First-principles data

1. TaNbNi (No. 69): PBEsol θ_D from the mean sound velocity 340.0 K